titanium dioxide (P3_221, No. 154), [1-100] axis strained uniaxially by -1.6% | GFN1-xTB (tight binding) | electron effective mass: 2.07 m₀ [observed: unstrained TiO2 (anatase, I41/amd): electron mass = 1 m_e (smallest effective mass, slightly oxygen-deficient)]
S4Se2Zr3 (P-1, No. 2), biaxial ε∥ = +1%, (001) plane | r2SCAN+D3(BJ) (remark: doubtful) | electron effective mass: 0.66 m₀
CaO6SrTi2 (I-42m, No. 121) | DFT-r2SCAN (remark: doubtful) | electron effective mass: 0.85 m₀
MoSe2, sheet, -1.2% uniaxial strain in its plane, at right angles to a shortest lattice vector | DFT-PBE | electron effective mass: 0.56 m₀
KBiO2 (R-3m) | PBE+D3 | electron effective mass: 0.34 m₀
CdTe4Zn3 (P3m1, No. 156), biaxial ε∥ = -1.2%, (0001) plane | DFT (LDA) | electron effective mass: 0.07 m₀
La4O12Zr3 (R-3, No. 148), +4.5% shear, axes [11-20] and [0001] | DFT-PBEsol | electron effective mass: 1.64 m₀
Ge4S2SeTe (Cm, No. 8), [001] axis strained uniaxially by +3% | DFT-PBEsol (remark: doubtful: the gap is so narrow that the bands may be inverted) | electron effective mass: 0.17 m₀
HfO4Sn (P-4m2, No. 115) | DFT-PBEsol | electron effective mass: 0.29 m₀
Sr2HfTiO6 (C2/m) | DFT-PBE (remark: doubtful) | electron effective mass: 0.77 m₀
AlIn2N8Sc5 (P2, No. 3), -2.25% biaxial (001) strain at constant perpendicular cell length | DFT-PBE | electron effective mass: 0.44 m₀
Al2SeS (P-6m2) | PBE+D3(BJ) | electron effective mass: 0.50 m₀
matlockite (ClFPb) (P4/nmm, No. 129) | GLLB-SC | electron effective mass: 0.52 m₀
laffittite (AgAsHgS3) | DFT-r2SCAN | electron effective mass: 0.64 m₀
Br6Cs3Y (Fm-3m, No. 225), at 1.5 gigapascals | DFT-PBEsol | electron effective mass: 0.37 m₀
21R-silicon carbide, +2% biaxial (0001) strain at constant perpendicular cell length | GFN1-xTB (tight binding) | electron effective mass: 0.60 m₀ [observed: unstrained SiC (alpha, wurtzite, P63mc): electron mass = 0.6 m_e (300 K)]